DFT results

With DFT (PBEsol), we obtain for Ba3SrZn3F14 (#157) an energy of mixing from Sr4Zn3F14 and Ba4Zn3F14 in the P-62m structure of -8.334 meV/atom.